PBEsol gives Ga2AuLi (Fm-3m, cubic) (remark: without LO-TO splitting) a highest optical phonon frequency at Γ of 297 cm^-1.